Computed values

Calculations on Sc5AgS8 (F-43m) (-1% biaxial strain in the (111) plane) with r2SCAN yield an energy relative to the unstrained structure of 1.743 meV/atom and an average of the two in-plane principal stresses (tension taken as positive) of -1.187 GPa.
Calculations on Ga4SbAs3 (Cm) (-1.5% uniaxial strain along [001]) with GFN1-xTB (tight binding) yield an energy relative to the unstrained structure of 1.331 meV/atom and a uniaxial normal stress (compression negative) of -1.117 GPa.